Relaxed structures from a DFT study of Mg at the (21-31) twin boundary in hcp Ru

They can include metastable forms and reference structures, such as a clean host or a free molecule. Learned potentials proposed many of the starting structures, and made any amorphous part.

A periodic cell (MgRu167), relaxed in r2SCAN with the first 24 atoms held:
168
Lattice="8.6692 6.1701 0 -6.474 6.1701 0 0 0 24.8674" pbc="T T T"
Ru -2.416 6.273 0.571
Ru 2.632 6.273 0.571
Ru 7.68 6.273 0.571
Ru -1.919 2.56 0.914
Ru 3.129 2.56 0.914
Ru 1.702 8.73 0.914
Ru -0.534 4.715 1.592
Ru 4.514 4.715 1.592
Ru 3.087 10.885 1.592
Ru 0.551 2.303 1.689
Ru -0.875 8.473 1.689
Ru 4.173 8.473 1.689
Ru -2.361 2.955 23.524
Ru 2.687 2.955 23.524
Ru -3.431 5.287 23.465
Ru 1.617 5.287 23.465
Ru 6.665 5.287 23.465
Ru 1.261 9.125 23.524
Ru 0.234 3.251 24.295
Ru -1.192 9.421 24.295
Ru 3.856 9.421 24.295
Ru -5.105 6.892 24.648
Ru -0.057 6.892 24.648
Ru 4.99 6.892 24.648
Ru -3.015 4.409 2.403
Ru 2.033 4.409 2.404
Ru 0.606 10.579 2.402
Ru -4.114 6.791 2.512
Ru 0.933 6.79 2.512
Ru 5.982 6.791 2.512
Ru -0.158 0.358 3.262
Ru -1.584 6.528 3.262
Ru 3.464 6.528 3.261
Ru -1.242 2.753 3.479
Ru 3.805 2.753 3.479
Ru 2.379 8.923 3.478
Ru 1.279 2.459 4.162
Ru -0.148 8.629 4.16
Ru 4.9 8.629 4.161
Ru -4.86 4.863 4.258
Ru 0.188 4.863 4.259
Ru 5.235 4.863 4.259
Ru -2.336 4.573 4.995
Ru 2.711 4.572 4.996
Ru 1.285 10.743 4.993
Ru -3.402 6.969 5.139
Ru 1.645 6.968 5.137
Ru 6.694 6.969 5.139
Ru 0.548 0.507 5.86
Ru -0.879 6.677 5.857
Ru 4.169 6.677 5.857
Ru -0.528 2.928 6.024
Ru -1.955 9.098 6.022
Ru 3.092 9.098 6.021
Ru 2.002 2.615 6.739
Ru 0.575 8.784 6.733
Ru 5.624 8.785 6.734
Ru -4.128 5.035 6.883
Ru 0.919 5.034 6.882
Ru 5.966 5.034 6.88
Ru -1.602 4.749 7.633
Ru 3.444 4.748 7.633
Ru 2.017 10.92 7.63
Ru -2.659 7.141 7.762
Ru 2.39 7.142 7.758
Ru 7.438 7.142 7.762
Ru -5.19 6.848 8.481
Ru -0.141 6.844 8.476
Ru 4.906 6.847 8.475
Ru 0.198 3.095 8.607
Ru -1.23 9.263 8.6
Ru 3.817 9.266 8.596
Ru -2.3 2.798 9.281
Ru 2.75 2.792 9.286
Ru 1.319 8.971 9.278
Ru -3.433 5.18 9.531
Ru 1.612 5.168 9.535
Ru 6.655 5.175 9.527
Ru -0.918 4.89 10.268
Ru 4.122 4.895 10.268
Ru 3.094 7.282 10.347
Ru 2.696 11.057 10.256
Ru -0.533 1.108 10.369
Ru -1.956 7.278 10.361
Ru -4.463 7.048 11.039
Ru 0.587 7.061 11.013
Ru 5.627 7.053 11.027
Ru 0.95 3.201 11.103
Ru -0.488 9.384 11.091
Ru 4.561 9.391 11.085
Ru -1.668 2.931 11.856
Ru 3.394 2.918 11.871
Ru 1.97 9.079 11.854
Ru 7.266 5.423 12.195
Ru -2.795 5.457 12.227
Ru 2.256 5.461 12.196
Ru -5.536 5.952 12.928
Ru -0.444 6.107 12.99
Ru 4.61 6.061 13.01
Ru 0.428 3.77 13.32
Ru 4.111 9.754 13.346
Ru -0.939 9.79 13.355
Ru -1.016 1.446 13.976
Ru -2.262 7.623 14.036
Ru 2.721 7.62 14.029
Ru -1.996 3.857 14.127
Ru 3.065 3.912 14.116
Ru 1.639 10.03 14.115
Mg 1.588 1.765 14.66
Ru 0.174 7.942 14.846
Ru -3.761 5.519 14.94
Ru 5.185 7.922 14.854
Ru 1.268 5.567 14.974
Ru 6.315 5.551 14.959
Ru -1.283 5.821 15.693
Ru 3.784 5.822 15.713
Ru 2.339 11.985 15.689
Ru -0.206 3.43 15.886
Ru -1.625 9.587 15.914
Ru 3.442 9.592 15.921
Ru -2.708 3.71 16.611
Ru 2.34 3.736 16.607
Ru 0.922 9.902 16.591
Ru -3.017 7.47 16.701
Ru 2 7.493 16.704
Ru 7.069 7.48 16.692
Ru -0.512 7.772 17.434
Ru 4.535 7.775 17.439
Ru 0.9 1.604 17.462
Ru -4.507 5.387 17.561
Ru 0.544 5.376 17.575
Ru 5.599 5.376 17.58
Ru -1.973 5.662 18.298
Ru 3.071 5.652 18.291
Ru 1.65 11.839 18.291
Ru 4.157 3.241 18.458
Ru -0.902 3.257 18.46
Ru 2.726 9.42 18.463
Ru -3.429 3.561 19.167
Ru 1.623 3.555 19.168
Ru 0.195 9.726 19.171
Ru -3.765 7.31 19.324
Ru 1.283 7.308 19.319
Ru 6.326 7.31 19.318
Ru 0.184 1.428 20.052
Ru -1.247 7.596 20.069
Ru 3.8 7.593 20.074
Ru -5.238 5.203 20.197
Ru -0.193 5.202 20.201
Ru 4.856 5.201 20.197
Ru -2.706 5.493 20.917
Ru 2.343 5.496 20.918
Ru 7.388 5.496 20.918
Ru -1.619 3.078 21.033
Ru 3.427 3.079 21.036
Ru 2.001 9.248 21.035
Ru 0.878 3.373 21.723
Ru -0.546 9.545 21.719
Ru 4.499 9.544 21.721
Ru -4.46 7.163 21.97
Ru 0.589 7.164 21.972
Ru 5.636 7.163 21.969
Ru -0.501 1.277 22.698
Ru -1.928 7.447 22.699
Ru 3.121 7.447 22.696
Ru -0.888 5.062 22.8
Ru 4.159 5.062 22.8
Ru 2.734 11.233 22.797

A periodic cell (MgRu167), relaxed in r2SCAN with the first 24 atoms held:
168
Lattice="8.6692 6.1701 0 -6.474 6.1701 0 0 0 24.8674" pbc="T T T"
Ru -2.416 6.273 0.571
Ru 2.632 6.273 0.571
Ru 7.68 6.273 0.571
Ru -1.919 2.56 0.914
Ru 3.129 2.56 0.914
Ru 1.702 8.73 0.914
Ru -0.534 4.715 1.592
Ru 4.514 4.715 1.592
Ru 3.087 10.885 1.592
Ru 0.551 2.303 1.689
Ru -0.875 8.473 1.689
Ru 4.173 8.473 1.689
Ru -2.361 2.955 23.524
Ru 2.687 2.955 23.524
Ru -3.431 5.287 23.465
Ru 1.617 5.287 23.465
Ru 6.665 5.287 23.465
Ru 1.261 9.125 23.524
Ru 0.234 3.251 24.295
Ru -1.192 9.421 24.295
Ru 3.856 9.421 24.295
Ru -5.105 6.892 24.648
Ru -0.057 6.892 24.648
Ru 4.99 6.892 24.648
Ru -3.017 4.411 2.402
Ru 2.031 4.411 2.399
Ru 0.605 10.581 2.402
Ru -4.116 6.794 2.51
Ru 0.934 6.791 2.514
Ru 5.979 6.792 2.514
Ru -0.162 0.359 3.257
Ru -1.585 6.529 3.256
Ru 3.463 6.532 3.261
Ru -1.244 2.754 3.477
Ru 3.804 2.754 3.478
Ru 2.377 8.924 3.479
Ru 1.278 2.46 4.169
Ru -0.153 8.632 4.165
Ru 4.896 8.631 4.161
Ru -4.863 4.865 4.259
Ru 0.189 4.864 4.255
Ru 5.232 4.864 4.258
Ru -2.34 4.575 4.996
Ru 2.714 4.572 5
Ru 1.281 10.745 4.991
Ru -3.4 6.97 5.137
Ru 1.638 6.977 5.144
Ru 6.691 6.973 5.135
Ru 0.546 0.513 5.867
Ru -0.872 6.673 5.854
Ru 4.167 6.674 5.87
Ru -0.538 2.932 6.025
Ru -1.963 9.097 6.037
Ru 3.092 9.103 6.02
Ru 1.986 2.62 6.701
Ru 0.579 8.792 6.727
Ru 5.619 8.79 6.735
Ru -4.133 5.039 6.884
Ru 0.916 5.03 6.891
Ru 5.971 5.033 6.88
Ru -1.61 4.749 7.628
Ru 3.442 4.789 7.6
Ru 2.02 10.935 7.637
Ru -2.628 7.109 7.75
Ru 2.38 7.154 7.765
Ru 7.42 7.15 7.763
Ru -5.226 6.828 8.474
Ru 4.893 6.843 8.486
Ru -0.16 6.861 8.483
Ru 0.145 3.122 8.606
Ru -1.178 9.257 8.575
Ru 3.814 9.274 8.6
Mg 2.767 2.813 9.224
Ru -2.32 2.812 9.289
Ru 1.327 8.973 9.29
Ru -3.448 5.206 9.543
Ru 6.65 5.183 9.535
Ru 1.59 5.214 9.558
Ru -0.91 4.88 10.263
Ru 4.143 4.938 10.31
Ru 2.692 11.072 10.274
Ru -0.543 1.117 10.36
Ru -1.926 7.259 10.375
Ru 3.077 7.306 10.376
Ru -4.478 7.088 11.043
Ru 0.587 7.056 11.048
Ru 5.615 7.056 11.024
Ru 0.954 3.203 11.107
Ru -0.499 9.389 11.083
Ru 4.56 9.405 11.09
Ru 3.381 2.938 11.838
Ru -1.66 2.92 11.864
Ru 1.953 9.106 11.869
Ru -2.8 5.447 12.223
Ru 2.256 5.455 12.22
Ru 7.293 5.466 12.218
Ru -5.48 6.055 13.004
Ru -0.443 6.081 13.008
Ru 4.618 6.062 13.021
Ru -0.908 9.775 13.349
Ru 0.471 3.645 13.353
Ru 4.124 9.774 13.356
Ru -0.885 1.462 14.024
Ru -2.313 7.629 14.035
Ru 2.735 7.631 14.032
Ru -1.988 3.869 14.128
Ru 3.075 3.865 14.108
Ru 1.653 10.048 14.126
Ru 1.593 1.763 14.83
Ru 0.171 7.935 14.842
Ru 5.216 7.931 14.844
Ru 1.266 5.553 14.948
Ru -3.786 5.552 14.95
Ru 6.317 5.554 14.953
Ru -1.267 5.817 15.697
Ru 3.782 5.81 15.695
Ru 2.359 11.988 15.696
Ru -0.178 3.417 15.908
Ru -1.607 9.588 15.908
Ru 3.443 9.59 15.918
Ru -2.698 3.714 16.601
Ru 2.346 3.715 16.593
Ru 0.921 9.884 16.598
Ru -3.036 7.479 16.694
Ru 2.013 7.479 16.695
Ru 7.061 7.479 16.697
Ru 0.916 1.601 17.429
Ru -0.513 7.771 17.43
Ru 4.537 7.767 17.432
Ru -4.495 5.374 17.578
Ru 0.553 5.372 17.574
Ru 5.6 5.372 17.575
Ru -1.97 5.663 18.294
Ru 3.078 5.662 18.294
Ru 1.651 11.833 18.295
Ru -0.891 3.243 18.462
Ru 4.156 3.243 18.457
Ru 2.73 9.413 18.459
Ru -3.423 3.554 19.171
Ru 1.625 3.555 19.168
Ru 0.198 9.725 19.17
Ru -3.766 7.307 19.319
Ru 1.282 7.307 19.318
Ru 6.33 7.307 19.318
Ru 0.182 1.42 20.069
Ru -1.244 7.591 20.069
Ru 3.803 7.591 20.069
Ru -5.237 5.198 20.197
Ru -0.19 5.199 20.196
Ru 4.858 5.198 20.197
Ru -2.705 5.493 20.914
Ru 2.343 5.493 20.914
Ru 7.39 5.493 20.914
Ru -1.617 3.075 21.034
Ru 3.43 3.076 21.033
Ru 2.004 9.246 21.035
Ru 0.881 3.372 21.718
Ru -0.546 9.542 21.718
Ru 4.502 9.542 21.719
Ru -4.458 7.162 21.969
Ru 0.59 7.162 21.97
Ru 5.638 7.161 21.97
Ru -0.5 1.277 22.698
Ru -1.926 7.447 22.699
Ru 3.121 7.446 22.699
Ru -0.888 5.06 22.797
Ru 4.159 5.06 22.797
Ru 2.733 11.231 22.797

A slab (MgRu167, net moment 6.8 μB), relaxed in r2SCAN with the first 24 atoms held:
168
Lattice="8.6692 6.1701 0 -6.474 6.1701 0 0 0 36.56" pbc="T T F"
Ru -3.426 5.297 16.71
Ru 1.621 5.297 16.71
Ru 6.669 5.297 16.71
Ru -2.357 2.965 16.772
Ru 2.691 2.965 16.772
Ru 1.265 9.135 16.772
Ru 0.242 3.263 17.549
Ru -1.184 9.433 17.549
Ru 3.864 9.433 17.549
Ru -5.107 6.9 17.895
Ru -0.059 6.9 17.895
Ru 4.989 6.9 17.895
Ru -2.416 6.271 18.692
Ru 2.632 6.271 18.692
Ru 7.679 6.271 18.692
Ru -1.924 2.556 19.03
Ru 3.123 2.556 19.03
Ru 1.697 8.726 19.03
Ru -0.541 4.71 19.712
Ru 4.506 4.71 19.712
Ru 3.08 10.88 19.712
Ru 0.541 2.297 19.809
Ru -0.885 8.467 19.809
Ru 4.162 8.467 19.809
Ru -5.607 5.982 6.497
Ru -0.56 5.982 6.497
Ru 4.488 5.982 6.497
Ru 0.576 3.576 6.624
Ru -0.851 9.746 6.624
Ru 4.197 9.746 6.624
Ru -1.929 3.941 7.256
Ru 3.119 3.941 7.256
Ru 1.692 10.111 7.256
Ru -0.891 1.531 7.421
Ru -2.317 7.701 7.421
Ru 2.73 7.701 7.42
Ru 1.646 1.752 8.11
Ru 0.22 7.923 8.11
Ru 5.267 7.923 8.11
Ru -3.785 5.565 8.199
Ru 1.263 5.565 8.199
Ru 6.31 5.565 8.199
Ru -1.263 5.819 8.944
Ru 3.785 5.819 8.944
Ru 2.359 11.989 8.944
Ru -0.165 3.411 9.081
Ru -1.591 9.581 9.081
Ru 3.457 9.581 9.081
Ru -2.7 3.725 9.815
Ru 2.347 3.725 9.815
Ru 0.921 9.895 9.815
Ru -3.04 7.486 9.979
Ru 2.008 7.486 9.979
Ru 7.055 7.486 9.979
Ru 0.909 1.616 10.703
Ru -0.517 7.786 10.702
Ru 4.53 7.786 10.702
Ru -4.491 5.386 10.828
Ru 0.556 5.386 10.828
Ru 5.604 5.386 10.828
Ru -1.967 5.671 11.559
Ru 3.081 5.671 11.559
Ru 1.655 11.841 11.559
Ru -0.89 3.261 11.707
Ru 4.158 3.26 11.707
Ru 2.732 9.431 11.707
Ru -3.419 3.568 12.402
Ru 1.629 3.568 12.402
Ru 0.202 9.738 12.402
Ru -3.765 7.316 12.572
Ru 1.283 7.316 12.572
Ru 6.331 7.316 12.572
Ru 0.184 1.429 13.315
Ru -1.242 7.599 13.315
Ru 3.806 7.599 13.315
Ru -5.232 5.205 13.444
Ru -0.184 5.205 13.444
Ru 4.863 5.205 13.444
Ru -2.7 5.505 14.168
Ru 2.348 5.504 14.168
Ru 7.395 5.504 14.168
Ru -1.617 3.084 14.281
Ru 3.431 3.084 14.281
Ru 2.004 9.254 14.281
Ru 0.882 3.382 14.972
Ru -0.545 9.553 14.972
Ru 4.503 9.552 14.972
Ru -4.456 7.173 15.224
Ru 0.592 7.173 15.223
Ru 5.639 7.173 15.223
Ru -0.496 1.285 15.957
Ru -0.884 5.07 16.049
Ru 4.163 5.07 16.049
Ru -1.922 7.455 15.956
Ru 3.125 7.455 15.956
Ru 2.737 11.24 16.049
Ru -3.023 4.407 20.519
Ru 2.024 4.406 20.522
Ru 0.597 10.577 20.518
Ru -4.125 6.787 20.628
Ru 0.923 6.786 20.632
Ru 5.971 6.786 20.627
Ru -0.169 0.355 21.377
Ru -1.594 6.525 21.379
Ru 3.453 6.525 21.376
Ru -1.253 2.75 21.595
Ru 3.794 2.748 21.593
Ru 2.367 8.918 21.593
Ru 1.265 2.455 22.279
Ru -0.159 8.624 22.278
Ru 4.887 8.623 22.276
Ru -4.869 4.86 22.371
Ru 0.178 4.86 22.375
Ru 5.226 4.862 22.369
Ru -2.345 4.567 23.113
Ru 2.7 4.567 23.113
Ru 1.276 10.737 23.108
Ru -3.411 6.969 23.257
Ru 1.637 6.968 23.259
Ru 6.685 6.969 23.261
Ru 0.54 0.504 23.979
Ru -0.884 6.671 23.983
Ru 4.158 6.674 23.98
Ru 3.084 9.097 24.148
Ru -0.54 2.928 24.15
Ru -1.963 9.094 24.152
Ru 1.989 2.624 24.86
Ru 0.567 8.79 24.858
Ru 5.609 8.795 24.862
Ru -4.139 5.029 24.99
Ru 0.919 5.033 25.022
Ru 5.959 5.031 24.99
Ru -1.616 4.744 25.733
Ru 3.438 4.741 25.737
Ru 2.011 10.908 25.73
Ru -2.686 7.147 25.859
Ru 2.372 7.139 25.88
Ru 7.412 7.143 25.86
Ru -5.204 6.845 26.581
Ru 4.896 6.845 26.571
Ru -0.169 6.852 26.586
Ru 0.178 3.089 26.747
Ru -1.248 9.249 26.743
Ru 3.794 9.243 26.753
Ru -2.338 2.775 27.479
Ru 2.709 2.784 27.468
Ru 1.274 8.953 27.481
Ru -3.429 5.172 27.616
Ru 1.611 5.18 27.608
Ru 6.669 5.191 27.604
Ru 4.16 4.907 28.342
Ru -0.889 4.916 28.36
Ru -1.966 7.27 28.43
Ru 3.107 7.292 28.44
Ru 2.708 11.097 28.352
Ru -0.508 1.129 28.457
Ru -4.48 7.033 29.141
Ru 0.511 7.105 29.131
Ru 5.609 7.056 29.134
Ru 0.932 3.227 29.3
Ru -0.497 9.506 29.313
Ru 4.571 9.469 29.301
Ru 3.478 2.894 29.918
Ru 2.007 9.106 29.929
Ru -1.613 2.924 29.95
Ru -2.713 5.345 30.063
Ru 7.362 5.359 30.067
Mg 2.341 5.45 30.373

A slab (MgRu167, net moment 7.6 μB), relaxed in r2SCAN with the first 24 atoms held:
168
Lattice="8.6692 6.1701 0 -6.474 6.1701 0 0 0 36.56" pbc="T T F"
Ru -3.426 5.297 16.71
Ru 1.621 5.297 16.71
Ru 6.669 5.297 16.71
Ru -2.357 2.965 16.772
Ru 2.691 2.965 16.772
Ru 1.265 9.135 16.772
Ru 0.242 3.263 17.549
Ru -1.184 9.433 17.549
Ru 3.864 9.433 17.549
Ru -5.107 6.9 17.895
Ru -0.059 6.9 17.895
Ru 4.989 6.9 17.895
Ru -2.416 6.271 18.692
Ru 2.632 6.271 18.692
Ru 7.679 6.271 18.692
Ru -1.924 2.556 19.03
Ru 3.123 2.556 19.03
Ru 1.697 8.726 19.03
Ru -0.541 4.71 19.712
Ru 4.506 4.71 19.712
Ru 3.08 10.88 19.712
Ru 0.541 2.297 19.809
Ru -0.885 8.467 19.809
Ru 4.162 8.467 19.809
Ru -5.607 5.982 6.497
Ru -0.56 5.982 6.497
Ru 4.488 5.982 6.497
Ru 0.575 3.576 6.624
Ru -0.851 9.746 6.624
Ru 4.197 9.746 6.624
Ru -1.929 3.941 7.256
Ru 3.119 3.941 7.256
Ru 1.692 10.111 7.256
Ru -0.891 1.531 7.421
Ru -2.317 7.701 7.421
Ru 2.73 7.701 7.421
Ru 1.646 1.753 8.11
Ru 0.22 7.923 8.11
Ru 5.267 7.923 8.11
Ru -3.785 5.565 8.199
Ru 1.263 5.565 8.199
Ru 6.31 5.565 8.199
Ru -1.262 5.819 8.944
Ru 3.785 5.819 8.944
Ru 2.359 11.989 8.944
Ru -0.165 3.411 9.081
Ru -1.591 9.581 9.081
Ru 3.457 9.581 9.081
Ru -2.7 3.725 9.815
Ru 2.347 3.725 9.815
Ru 0.921 9.895 9.815
Ru -3.04 7.487 9.979
Ru 2.008 7.487 9.979
Ru 7.055 7.487 9.979
Ru 0.909 1.616 10.703
Ru -0.517 7.786 10.703
Ru 4.53 7.786 10.703
Ru -4.491 5.386 10.828
Ru 0.556 5.386 10.828
Ru 5.604 5.386 10.828
Ru -1.967 5.671 11.559
Ru 3.081 5.671 11.559
Ru 1.655 11.841 11.559
Ru -0.89 3.261 11.707
Ru 4.158 3.261 11.707
Ru 2.732 9.431 11.707
Ru -3.419 3.569 12.402
Ru 1.629 3.568 12.402
Ru 0.202 9.739 12.402
Ru -3.765 7.316 12.572
Ru 1.283 7.316 12.572
Ru 6.331 7.316 12.572
Ru 0.184 1.429 13.315
Ru -1.242 7.599 13.315
Ru 3.806 7.599 13.315
Ru -5.232 5.205 13.444
Ru -0.184 5.205 13.444
Ru 4.863 5.206 13.444
Ru -2.7 5.505 14.168
Ru 2.347 5.504 14.168
Ru 7.395 5.505 14.168
Ru -1.617 3.084 14.281
Ru 3.43 3.084 14.281
Ru 2.004 9.254 14.281
Ru 0.882 3.382 14.972
Ru -0.545 9.553 14.972
Ru 4.503 9.552 14.972
Ru -4.456 7.173 15.224
Ru 0.591 7.173 15.223
Ru 5.639 7.173 15.224
Ru -0.496 1.285 15.956
Ru -0.885 5.07 16.049
Ru 4.163 5.07 16.049
Ru -1.922 7.455 15.956
Ru 3.125 7.455 15.956
Ru 2.737 11.24 16.049
Ru -3.025 4.407 20.517
Ru 2.024 4.406 20.519
Ru 0.597 10.577 20.518
Ru -4.125 6.786 20.63
Ru 0.922 6.785 20.627
Ru 5.971 6.785 20.626
Ru -0.168 0.356 21.38
Ru -1.596 6.525 21.375
Ru 3.451 6.525 21.379
Ru -1.253 2.748 21.594
Ru 3.794 2.748 21.595
Ru 2.369 8.919 21.593
Ru 1.266 2.453 22.281
Ru -0.16 8.624 22.276
Ru 4.888 8.622 22.279
Ru -4.869 4.861 22.367
Ru 0.178 4.861 22.368
Ru 5.226 4.862 22.37
Ru -2.346 4.566 23.11
Ru 2.7 4.565 23.11
Ru 1.276 10.736 23.11
Ru -3.411 6.972 23.264
Ru 1.635 6.968 23.261
Ru 6.683 6.967 23.26
Ru 0.537 0.503 23.979
Ru -0.89 6.671 23.983
Ru 4.161 6.677 23.982
Ru -1.961 9.092 24.15
Ru -0.535 2.924 24.156
Ru 3.083 9.095 24.151
Ru 1.995 2.621 24.887
Ru 0.563 8.797 24.86
Ru 5.608 8.791 24.86
Ru -4.136 5.031 24.99
Ru 0.911 5.029 24.988
Ru 5.956 5.03 24.991
Ru -1.613 4.745 25.731
Ru 3.44 4.736 25.728
Ru 2.007 10.911 25.723
Ru -2.682 7.147 25.874
Ru 2.358 7.145 25.864
Ru 7.41 7.145 25.857
Ru -5.211 6.842 26.586
Ru -0.161 6.85 26.567
Ru 4.886 6.833 26.596
Ru 0.169 3.081 26.744
Ru 3.804 9.251 26.742
Ru -1.258 9.262 26.754
Ru -2.336 2.769 27.48
Ru 2.708 2.786 27.467
Ru 1.306 8.944 27.464
Ru -3.435 5.177 27.607
Ru 1.623 5.185 27.582
Ru 6.663 5.18 27.617
Ru 4.125 4.909 28.348
Ru -0.539 1.115 28.444
Ru -0.898 4.925 28.352
Ru 2.725 11.104 28.352
Ru -1.919 7.3 28.463
Ru 3.112 7.276 28.451
Ru -4.522 7.037 29.13
Ru 0.561 7.059 29.133
Ru 5.619 7.058 29.156
Ru 0.965 3.369 29.328
Ru -0.402 9.454 29.257
Ru 4.573 9.476 29.305
Ru -1.594 2.94 29.936
Ru 2.067 9.099 29.94
Ru -2.73 5.351 30.049
Ru 2.195 5.307 30.055
Ru 7.381 5.343 30.063
Mg 3.545 2.845 30.314

A slab (MgRu168, net moment 9.2 μB), relaxed in r2SCAN with the first 24 atoms held:
169
Lattice="8.6692 6.1701 0 -6.474 6.1701 0 0 0 36.56" pbc="T T F"
Ru -3.426 5.297 16.71
Ru 1.621 5.297 16.71
Ru 6.669 5.297 16.71
Ru -2.357 2.965 16.772
Ru 2.691 2.965 16.772
Ru 1.265 9.135 16.772
Ru 0.242 3.263 17.549
Ru -1.184 9.433 17.549
Ru 3.864 9.433 17.549
Ru -5.107 6.9 17.895
Ru -0.059 6.9 17.895
Ru 4.989 6.9 17.895
Ru -2.416 6.271 18.692
Ru 2.632 6.271 18.692
Ru 7.679 6.271 18.692
Ru -1.924 2.556 19.03
Ru 3.123 2.556 19.03
Ru 1.697 8.726 19.03
Ru -0.541 4.71 19.712
Ru 4.506 4.71 19.712
Ru 3.08 10.88 19.712
Ru 0.541 2.297 19.809
Ru -0.885 8.467 19.809
Ru 4.162 8.467 19.809
Mg 1.955 5.824 5.514
Ru -5.601 5.985 6.493
Ru -0.642 5.972 6.483
Ru 4.542 5.993 6.477
Ru 0.567 3.57 6.603
Ru -0.863 9.756 6.614
Ru 4.203 9.751 6.621
Ru 3.103 3.922 7.23
Ru -1.934 3.927 7.259
Ru 1.697 10.11 7.258
Ru -0.889 1.524 7.42
Ru -2.319 7.703 7.422
Ru 2.74 7.709 7.404
Ru 1.643 1.756 8.107
Ru 0.217 7.926 8.102
Ru 5.266 7.917 8.107
Ru -3.777 5.567 8.201
Ru 1.236 5.566 8.215
Ru 6.334 5.557 8.228
Ru 3.787 5.819 8.924
Ru 2.365 11.986 8.944
Ru -1.273 5.821 8.963
Ru -0.164 3.413 9.083
Ru -1.585 9.582 9.083
Ru 3.467 9.586 9.092
Ru -2.698 3.726 9.822
Ru 2.352 3.729 9.809
Ru 0.922 9.889 9.814
Ru -3.043 7.495 9.981
Ru 2.009 7.485 9.971
Ru 7.057 7.485 9.981
Ru 0.91 1.619 10.701
Ru -0.514 7.786 10.695
Ru 4.527 7.784 10.698
Ru -4.491 5.386 10.828
Ru 0.56 5.382 10.822
Ru 5.603 5.384 10.826
Ru -1.967 5.671 11.557
Ru 3.083 5.672 11.553
Ru 1.655 11.841 11.559
Ru -0.888 3.259 11.708
Ru 4.159 3.261 11.705
Ru 2.733 9.431 11.708
Ru -3.418 3.568 12.404
Ru 1.627 3.569 12.403
Ru 0.204 9.738 12.403
Ru -3.766 7.316 12.573
Ru 1.284 7.316 12.571
Ru 6.329 7.315 12.571
Ru 0.183 1.428 13.316
Ru -1.242 7.601 13.314
Ru 3.806 7.599 13.316
Ru -5.232 5.206 13.444
Ru -0.184 5.207 13.446
Ru 4.862 5.206 13.445
Ru -2.699 5.504 14.167
Ru 2.347 5.504 14.166
Ru 7.394 5.504 14.167
Ru -1.617 3.085 14.28
Ru 3.431 3.085 14.281
Ru 2.005 9.254 14.282
Ru 0.883 3.382 14.969
Ru -0.545 9.553 14.971
Ru 4.504 9.552 14.971
Ru -4.456 7.173 15.223
Ru 0.592 7.173 15.22
Ru 5.64 7.173 15.223
Ru -0.496 1.286 15.954
Ru -0.885 5.069 16.05
Ru 4.163 5.069 16.048
Ru -1.922 7.455 15.954
Ru 3.126 7.455 15.955
Ru 2.737 11.24 16.049
Ru -3.024 4.407 20.518
Ru 2.024 4.407 20.518
Ru 0.597 10.577 20.518
Ru -4.125 6.786 20.627
Ru 0.923 6.786 20.627
Ru 5.97 6.786 20.627
Ru -0.169 0.356 21.377
Ru -1.595 6.525 21.377
Ru 3.452 6.526 21.377
Ru -1.253 2.749 21.593
Ru 3.794 2.749 21.593
Ru 2.368 8.919 21.593
Ru 1.266 2.454 22.278
Ru -0.16 8.624 22.278
Ru 4.888 8.624 22.278
Ru -4.869 4.862 22.37
Ru 0.179 4.862 22.37
Ru 5.226 4.862 22.37
Ru -2.346 4.566 23.111
Ru 2.702 4.566 23.111
Ru 1.276 10.736 23.111
Ru -3.411 6.968 23.261
Ru 1.637 6.968 23.261
Ru 6.685 6.968 23.261
Ru 0.539 0.504 23.982
Ru -0.888 6.674 23.982
Ru 4.16 6.674 23.982
Ru -0.538 2.925 24.152
Ru -1.965 9.095 24.152
Ru 3.083 9.095 24.152
Ru 1.99 2.623 24.86
Ru 0.563 8.793 24.86
Ru 5.611 8.793 24.86
Ru -4.138 5.031 24.992
Ru 0.91 5.031 24.992
Ru 5.958 5.031 24.992
Ru -1.613 4.742 25.731
Ru 3.435 4.742 25.731
Ru 2.008 10.912 25.731
Ru -2.683 7.146 25.862
Ru 2.365 7.146 25.862
Ru 7.413 7.146 25.862
Ru -5.206 6.845 26.582
Ru -0.158 6.845 26.582
Ru 4.889 6.845 26.582
Ru 0.179 3.086 26.747
Ru -1.247 9.256 26.747
Ru 3.801 9.256 26.747
Ru -2.333 2.772 27.479
Ru 2.715 2.772 27.479
Ru 1.288 8.942 27.479
Ru -3.43 5.179 27.615
Ru 1.618 5.179 27.615
Ru 6.666 5.179 27.615
Ru -0.52 1.114 28.45
Ru -0.904 4.925 28.359
Ru 4.144 4.925 28.359
Ru -1.946 7.284 28.45
Ru 3.101 7.284 28.45
Ru 2.718 11.095 28.359
Ru -4.483 7.058 29.141
Ru 0.564 7.058 29.141
Ru 5.612 7.058 29.141
Ru 0.95 3.299 29.302
Ru -0.476 9.469 29.302
Ru 4.572 9.469 29.302
Ru -1.595 2.935 29.937
Ru 3.453 2.935 29.937
Ru 2.026 9.105 29.937
Ru -2.725 5.342 30.063
Ru 2.322 5.341 30.063
Ru 7.37 5.342 30.063
